Computed values

* SrPdSb (I4₁md), (100) surface, 9.0 Å film: LDA DOS near EF (about ±0.2 eV) 0.642 states/eV per atom
* ordered BaSi₀.₅Ge₀.₅N₂ (I4̄): RPA@r²SCAN E_mix (ref. BaSiN₂ and BaGeN₂, both I4̄2d) 9.175 meV atom⁻¹